r²SCAN gives the (100) surface of Ba2LuCuO4 (space group #123) a surface energy γ of 0.80 J m⁻².

r2SCAN+rVV10 predicts that the (110) surface of La5RuPb2 (space group #55) has a surface energy γ of 1.03 J m⁻².